Calculated properties

| Formula | Symmetry | System | Functional | Surface energy [J/m2] |
|---|---|---|---|---|
| Nb<sub>4</sub>W<sub>5</sub> | I4/mmm | (112) surface | r²SCAN | 3.1 |